DFT results

Calculations on the (001) surface of Sc5Ir4Ag (P4/mmm) (ending in Sc over Ir, Sc, Ir, Sc, Ir, Sc and Ir) with DFT (r2SCAN) yield a vacuum work function of 3.9 eV.
Calculations on the Ag4 Ba1 Mg6(0001) surface (P-6m2, no. 187) (BaMg3Ag-terminated, with Mg3Ag3 beneath) with DFT (r2SCAN) yield a vacuum work function of 3.1 eV.